First-principles data

Crystal; System; Functional; Remark; O K-edge XAS peak cross-section (1st of 2 peaks) [Mb]; O K-edge absorption cross section at the 2nd of 2 peaks [Mb]
amorphous InGaZnO4; O atom (neighbours Ga at 1.84 Å (which has 4 O), Ga at 1.85 Å (4 O), In at 2.21 Å (6 O)), defect-free, quenched sample 8, 1 eV broadening, energy scale calibrated to ZnO's measured peak; r²SCAN with a full core hole; "not checked against measurements; a learned potential made the glass"; 1.19; 0.33